First-principles data

Compound	System	Functional	Remark	log kb (base 10, backward reaction, s⁻¹) at 250 °C
bare W(110)	reaction Hf(MeCp)2Me(OMe) → C14H19HfO* + H* (by C-H scission; Hf(MeCp)2Me(OMe) = methoxo(methyl)bis(methylcyclopentadienyl)hafnium) at a full inhibitor layer of acetic acid (bound by AcOH → C2H3O2* + ½ H2; 7.4 per nm²), less one molecule per cell,, 1.48 nm² cell, gas at 10 Pa	transition-state theory on rev-vdW-DF2//r2SCAN+rVV10	not checked against measurements; a product has no bond to the surface, and might desorb; an unconfirmed saddle; with estimated vibrations	1.9
pristine TiN(100)	reaction [C5H7O2]* + TiCl4 → Cl* + [C5H7O2]TiCl3* at a full inhibitor layer of acetylacetone (enol) (bound by Hacac → C5H7O2* + ½ H2; 3.4 per nm²), 1.78 nm² cell, gas at 10 Pa	transition-state theory on optB88-vdW//r2SCAN+rVV10	not checked against measurements; from a constrained structure, not a true saddle; in the adsorbed product the ligand only bridges to the surface; other bonds change too; the top may be a constrained point on the way into the layer; with estimated vibrations	-0.6